Computed values

Crystal & Space group & Case & Theory & Result \\
\hline
Nb2Ni6P11Re4S2 & R3m & - & r2SCAN & average volume per atom 14 Å^3/atom \\
AlF6Rh & Imma & (110) surface & r2SCAN & adsorption energy of CO calculated with this run's functional -2.60 eV; CO bond length after adsorption 1.132 Å \\
ordered In1.5Al0.5O3 & Pnma & - & r2SCAN & mass per unit volume 6.13 g/cm3; E_hull (compound itself excluded from the hull) 73 meV atom⁻¹; cohesive energy (E_coh) 4.93 eV/atom \\
CuO4V & Imma & element: O & r2SCAN+U & O vacancy formation energy E_vac at the surface 0.29 eV \\
As3O15Ta2V & Cc & - & r2SCAN+D4 & average volume per atom 13 Å^3/atom \\
CsGaH3 & P-3m1 & - & HSE06 & calculated bandgap 3.1 eV \\
half-Heusler ZrNiGe & F-43m & - & HSE06 & calculated bandgap 0.8 eV \\
β-lithium orthovanadate & - & ion: H, by: interstitial, directions: 3 & a search for hops corrected in HSE06 (with a learned potential, which alone relaxed some or all structures) & HSE06 3D percolation barrier for interstitial H migration 0.39 eV \\
AgBeLiS4Si & I-4 & - & PBE0 & calculated bandgap 4.5 eV \\
Ru7Nb3O20 & Pmmn & - & r2SCAN & mass per unit volume 6.62 g/cm3; E_hull (compound itself excluded from the hull) 41 meV atom⁻¹; cohesive energy (E_coh) 5.72 eV/atom; total density of states (TDOS) at E_F 0.24 per eV per atom \\
W2TeSe3 & P-6m2 & - & r2SCAN+rVV10 & average volume per atom 22 Å^3/atom \\
HgLaPt4 & F-43m & (111) surface & LDA & specific surface energy 1.8 J m⁻² \\